Computed values

r2SCAN+rVV10 gives Sm-doped orthorhombic Pbcn HfO2 with 6.25% of cation sites doped and charge-compensating O vacancies on 1.56% of O sites (no applied stress, one SQS realization with cell contents Hf30Sm2O63) a Bader charge of Sm (average) of 2.23 e, a Bader charge of Hf (average) of 2.73 e and a Bader charge of O (average) of -1.37 e.